At the DFT-PBEsol level, FeCoAl2 (space group I4/mmm) shows a calculated E_g of 0.00 eV.
At the WC level, ordered Ga0.375Al0.625As (space group Cm) (+2.25% uniaxial strain along [001], other dimensions held) shows a calculated E_g of 0.89 eV.
At the MEAM (force field) level, the Pt-Cu compound Pt4Cu3 (space group R3) shows a bulk modulus B_0 of 203 GPa.
According to MACE-MPA-0 (machine-learned potential), the Ta-Cr compound Ta5Cr (space group P-3m1) has a bulk modulus B_0 of 209 GPa.